Calculated properties

* Si vacancy with added 2 H near the interface of HfO2/SiO2 on Si(001), in the silicon, 3.0 Å away from interface 1 with SiO2, top (001) face: r²SCAN (remark: one site in one model; a nearby site is lower; a lower state of another sort isn't counted; not checked against measurements) binding energy (positive if bound) relative to 2 separate atoms of interstitial H 6.5 Å into the Si (Fermi level at the VBM of Si) 3.85 eV, binding energy (positive if bound) relative to 2 separate atoms of interstitial H 6.5 Å into the Si (Fermi level at mid-gap of Si) 4.63 eV